{"formula": "monoclinic HfO2", "sg": "P21/c", "case": "Sc on Hf's site next to Sc on Hf's site, charge -1, spin 1/2, about C1 symmetry, nucleus: O with 3 Hf at 2.04 to 2.18 Å, 2.71 Å from the atom with the most spin", "xc": "DD-PBE0 on HSE06 geometries", "remark": "this charge is never the stable one; the sign means little, as η is near 1", "¹⁷O quadrupole coupling constant [MHz]": 1.39}
{"formula": "a-SiO₂ surface with an areal OH density of 4.1 × 10¹⁴ cm⁻²", "case": "reaction O-H* + O-B(OEt)2* → (O)2B(OEt)* + EtOH (later ligand exchange; following O-H* + B(OEt)3 → O-B(OEt)2* + EtOH; the grafted B is bonded to one O of the surface), 1.45 nm² cell", "xc": "r2SCAN+rVV10", "remark": "one patch of a glass that a learned potential made", "vacuum-referenced highest occupied level of the reacted slab once any volatile product has desorbed [eV]": -7.94, "vacuum-aligned lowest empty level of the slab after reaction and purge of any gaseous product [eV]": -1.66, "net change over the step in the simulation cell's out-of-plane dipole (positive outwards, initial surface to final surface, any gas-phase product removed) [e Å]": -0.03}